First-principles data

With GGA-PBEsol, we obtain for fluorite CdF₂ [Fm3̄m, cubic] (+1.6% biaxial strain in the (001) plane) (remark: doubtful) a direction-averaged hole mass m_h (harmonic mean) of 2.689 m₀. When unstrained SiC (3C, F-43m) is measured, the hole mass is 0.45 m_e. With revTPSS, we obtain for 3C-SiC (-3.6% biaxial strain in the (001) plane, other dimensions held) a direction-averaged hole mass m_h (harmonic mean) of 0.536 m₀, a strain-induced change in total energy of 47.76 meV/atom and an average in-plane stress (σ_xx + σ_yy)/2 (tensile > 0) of -21.98 GPa.